DFT results

- GaZnMg6 (space group I4/mmm): vdW-DF-cx (remark: doubtful: it includes the strain energy of another functional's geometry) heat of formation 0.0 eV per atom